BH2(a) → BH(a) + H(a) on the Ir(211) facet
functional: RPBE//rev-vdW-DF2
transition-state energy relative to the adsorbed reactant: 0.04 eV

HCHO on the hydroxylated (0001) face of alpha-phase Al2O3 bearing 15.3 bridging OH nm⁻², adsorbed as the whole molecule, 0.73 per square nanometre
functional: r2SCAN+rVV10
E_def(surface): 0.09 eV
adsorbate deformation energy: 0.03 eV
interaction term of the adsorption energy, with adsorbate and surface in their deformed geometries: -0.64 eV
E_ads,nl (nonlocal dispersion part of the adsorption energy): -0.15 eV
ΔZPVE upon adsorption: 0.08 eV
maximum harmonic frequency of the adsorbate: 2976 1/cm

Mo2N [I41/amd], free-standing 0.4 nm thick (001) film, 6 atomic layers, 300 K, current along the more conductive in-plane <100> axis
functional: PBEsol on rescaled r2SCAN geometries
remark: not checked against measurements
width-normalised ballistic conductance for a chemical potential shift of -0.2 eV: 3.16 G₀/nm
width-normalised ballistic conductance for a chemical potential shift of -0.1 eV: 3.48 G₀/nm
width-normalised ballistic conductance for a chemical potential shift of +0.1 eV: 5.29 G₀/nm
width-normalised ballistic conductance for a chemical potential shift of +0.2 eV: 5.22 G₀/nm

a-InGaZnO (In:Ga:Zn = 10:1:1), O atom (neighbours In at 2.11 Å (which has 5 O), In at 2.23 Å (4 O), In at 2.25 Å (5 O), In at 2.34 Å (5 O); 2.09 Å from the defect) at an O vacancy (charge +2; the missing O was bonded to 4 In; nearest metals In at 2.1 Å, In at 2.3 Å, In at 2.7 Å, In at 2.9 Å and In at 3.2 Å)
functional: r2SCAN meta-GGA
remark: not checked against measurements; a learned potential made the glass; without the cell's charged background, about 0.2 eV higher per unit of positive charge; with the core hole its sign may differ
initial-state ΔBE(O 1s) vs. the O mean in the defect-free film: 0.88 eV
initial-state O 1s core-level binding energy shift relative to the same atom in the defect-free structure: 0.91 eV

amorphous indium-zinc oxide (1:2 In:Zn), Zn atom (bonded to 4 O; 3.48 Å from the defect) at an O vacancy holding one H (charge +1; as H on metal; the missing O was bonded to 2 In and 2 Zn; nearest metals Zn at 1.9 Å, In at 2.1 Å, In at 2.3 Å, Zn at 2.9 Å and Zn at 3.5 Å)
functional: r2SCAN meta-GGA
remark: not checked against measurements; a learned potential made the glass; without the cell's charged background, about 0.2 eV higher per unit of positive charge; with the core hole its sign may differ
initial-state ΔBE(Zn 1s) vs. the Zn mean in the defect-free film: -0.07 eV
initial-state Zn 1s core-level binding energy shift relative to the same atom in the defect-free structure: -0.04 eV

amorphous gallium-zinc oxide (1:5 Ga:Zn), Ga atom (neighbours O at 1.77, 1.78 and 1.79 Å; nearest metal Zn at 3.07 Å; 2.04 Å from the defect) at an O vacancy (charge +2; the missing O was bonded to 1 Ga and 2 Zn; nearest metals Zn at 2.0 Å, Ga at 2.0 Å, Zn at 2.5 Å, Zn at 3.2 Å and Ga at 3.2 Å)
functional: LAK ΔSCF on r2SCAN geometries
remark: not checked against measurements; a learned potential made the glass; without the cell's charged background, about 0.2 eV higher per unit of positive charge
EB(Ga 2p) − ⟨EB(Ga 2p, defect-free film)⟩: 1.19 eV

p-OSG (SiCOH) with 2 CH3 per 3 Si (cell composition Si27C18O45H54), reaction Si-CH3 + NH3 → Si-NH2 + CH4 of one molecule with one Si-CH3 bond, at one 1.84 Å bond picked for a low transition state and for a low product, with the attacked Si bonded to 3 O and 1 C, and the leaving C to 3 H and 1 Si at angles of 111°, 111° and 111° to the bond
functional: PBE0-D3(BJ) on r2SCAN+rVV10 geometries
remark: the same calculation in r2SCAN+rVV10 missed its lab check on reaction energies; the glass is a bond-switching model
ΔE_rxn (vs. free molecule + empty glass, by-product removed to the gas phase, negative = favourable): -0.71 eV

β-Si3N4(0001) with surface densities of 6.0 nm⁻² for NH2 and 6.0 nm⁻² for NH, band of the symmetric N-H stretch of weakly hydrogen-bonded NH2 bonded to Hf and Si (one mode per cell) at the reacting site after the step N-H* + Hf(OMe)4 → N-Hf(OMe)3* + MeOH, computational cell 1.5 nm² in area
functional: DFT (PBEsol)
remark: such values missed their lab check in r2SCAN+rVV10; the product may have lower forms
harmonic frequency: 3359 1/cm

isolated system of one neutral zirconium atom and one neutral cadmium atom, lowest-energy electronic solution found, classical scattering integral over the repulsive part of the pair potential, energy as ECM
functional: scalar-relativistic MP2
remark: not checked against measurements
transport cross section at 100 eV: 5.04 Å²
transport cross section at 300 eV: 3.17 Å²
transport cross section at 1000 eV: 1.82 Å²
transport cross section at 3000 eV: 0.970 Å²

a-InGaZnO (In:Ga:Zn = 1:3:2), O atom (neighbours Ga at 1.81 Å (which has 4 O), Zn at 1.99 Å (5 O), Zn at 2.03 Å (4 O)), defect-free quenched model 1 in its rearranged, lower-energy state, convolved with a 1 eV broadening function, energy axis calibrated on the observed ZnO peak
functional: LAK with a full core hole on r2SCAN geometries
remark: not checked against measurements; a learned potential made the glass
O K-edge XANES peak height (absolute cross section, peak 1 of 2): 0.93 Mb
oxygen K-edge photoabsorption cross section at peak 2 of 2: 0.69 Mb

monoclinic ZrO2 [P21/c], averaged over directions
functional: HSE06 (partly with r2SCAN force constants) + Boltzmann transport (3- and 4-phonon scattering)
remark: not checked against measurements; the host's anharmonic force constants fit less well than usual
isotopically pure lattice thermal conductivity at room temperature: 11.2 W m-1 K-1

amorphous indium-zinc oxide (1:5 In:Zn), O atom (bonded to 5 Zn at 2.01 to 2.13 Å), defect-free, melt-quenched sample 1
functional: LAK on r2SCAN geometries
remark: such values missed their lab check; a learned potential made the glass
oxygen-17 quadrupolar coupling C_Q: -1.83 MHz

clean Si(111)-2×2 with adatoms, band of the Si-H stretch of SiH bonded to four Si (one mode per cell) at the reacting site after the step SnH4(g) → SnH3* + H* (at an adatom and the nearest rest atom (bare Si and bare Si)), computational cell 1.5 nm² in area
functional: rev-vdW-DF2
remark: not checked against measurements; the product may have lower forms
infrared intensity per cell for polarization perpendicular to the surface: 48 km/mol

intermediate in the aqueous cleavage of the Ga-As bond of Ga(OH)2(H2O)-AsH2 (a cluster model of GaAs) by acid hydrolysis with H3O⁺, 3 further explicit waters, etchant at 1 mol/L, hydrolysis; at this point: with the bond whole and no new group other than water on the metal
functional: B3LYP-D4/C-PCM
Ga–As(leaving group) distance: 2.463 Å

amorphous gallium-zinc oxide (5:1 Ga:Zn), Ga atom (bonded to 4 O; to 5 O without the defect; 2.61 Å from the defect) at interstitial H (charge -1; as a hydroxyl; nearest metals Ga at 2.5 Å, Ga at 2.6 Å, Ga at 2.6 Å, Ga at 2.7 Å and Ga at 2.8 Å)
functional: r2SCAN meta-GGA
remark: such values missed their lab check; a learned potential made the glass; metals trap two of the electrons, and in HSE06 such forms are almost never as stable as charge +1
⁷¹Ga QCC (C_Q): -20.4 MHz
ηQ: 0.46

RhSi [P213], free-standing 1.04 nm diameter [111] nanowire, 54 atoms per repeat, as Rh27Si27, 300 K, current along the wire
functional: PBEsol on rescaled r2SCAN geometries
remark: not checked against measurements; partly reconstructed from the ideal cut
ballistic conductance at E − EF = -0.2 eV: 1.43 G₀
ballistic conductance at E − EF = -0.1 eV: 0.999 G₀
ballistic conductance at E − EF = +0.1 eV: 1.34 G₀
ballistic conductance at E − EF = +0.2 eV: 1.73 G₀

the reaction dmap* + HI* → Hdmap* + I* on Ni(111), Hdmap: 1-dimethylamino-2-propanol, dmap: 1-dimethylamino-2-propoxide
functional: harmonic transition-state theory on r2SCAN+rVV10//rev-vdW-DF2
remark: the same calculation in rev-vdW-DF2 missed its lab check on barriers; the path may rise further; only an estimate, as no saddle converged
log10 of the forward rate coefficient in s⁻¹ per surface site at 200 °C, for unit coverages of the reactants: 4.9
log10 of the forward rate coefficient in s⁻¹ per surface site at 300 °C, for unit coverages of the reactants: 6.3
log10 of the forward rate coefficient in s⁻¹ per surface site at 400 °C, for unit coverages of the reactants: 7.3
log10 kb (s⁻¹ per site, unit coverages) at 300 °C: -2.2

bare W(110) versus amorphous SiO2 with 4.1 OH per nm², initial uptake of trimethylaluminium after the inhibitor (dimethylamino)trimethylsilane (100 Pa; a full layer wherever it stays), precursor at 10 Pa
functional: transition-state theory on optB88-vdW//r2SCAN+rVV10 (no better than guessing on published processes)
remark: r2SCAN+rVV10 missed its lab check on sticking probabilities; first steps on ideal surfaces, not a film's selectivity; one patch of a glass that a learned potential made; the limits are for a further step that takes 1 s or no time; the slab has a lower form; this approach missed its lab check on selectivity; uptake on SiO2 is rough; uptake on W(110) is rough
lower limit of log10 of the uptake-rate ratio W(110)/SiO2 at 150 °C: 12.4
lower limit of log10 of the uptake-rate ratio W(110)/SiO2 at 250 °C: 10.8
upper limit of log10(R_W(110)/R_SiO2) for uptake at 150 °C: 14.0
upper limit of log10(R_W(110)/R_SiO2) for uptake at 250 °C: 12.8

V3B4 [Immm]
functional: RPBE + Boltzmann transport
remark: the same calculation in r2SCAN missed its lab check
a-axis phonon-limited resistivity at 373 K: 12.7 uOhm cm
ρb(373 K), phonon-limited: 16.7 uOhm cm
phonon-limited electrical resistivity along c at 373 K: 15.8 uOhm cm
direction-averaged phonon-limited resistivity at 373 K: 14.8 uOhm cm

gas-phase dissociation SiCl3(NEtMe)⁻ → SiCl3 + NEtMe⁻
functional: ωB97M-V//ωB97X-D3(BJ)
remark: not checked against measurements
0 K dissociation energy: 3.82 eV

Y,Ce-codoped polar orthorhombic (Pca2_1) Hf0.5Zr0.5O2 with Y on 12.5% and Ce on 6.25% of the cation sites and compensating vacancies on 3.12% of the O sites, σ = 0, single SQS configuration, Hf13Zr13Y4Ce2O62
functional: r2SCAN meta-GGA
remark: the polar phase is strongly distorted; a more distorted form of the stress-free polar phase is lower
a-axis lattice constant: 5.257 Å
unit-cell parameter b: 5.137 Å
c-axis lattice parameter: 5.153 Å

gaseous N2H⁻, singlet, in loosely held pieces, anion of: diazenyl radical
functional: ωB97X-D3(BJ)
N–N distance: 1.090 Å
H-N-N angle: 81 degrees

α-quartz SiO2, N_O, charge +1, spin 1, about C1 symmetry, nucleus: Si with 3 O at 1.58 to 1.59 Å and 1 N at 1.81 Å, 1.81 Å from the atom with the most spin
functional: HSE06 hybrid DFT
remark: HSE06, which gave the structure, may spread the hole too far; the isotropic part lacks core polarization
smallest-magnitude principal value of the ²⁹Si hyperfine tensor: 20.6 MHz
²⁹Si hyperfine parameter A2 (principal values ordered by magnitude): 21.7 MHz
largest-magnitude principal component of A(²⁹Si): 22.1 MHz

the gas-phase reaction SnH → Sn + H
functional: ωB97M(2)//PBE0-D3(BJ)
remark: spin-orbit coupling is treated only roughly
BDE at 298 K: 234.2 kJ/mol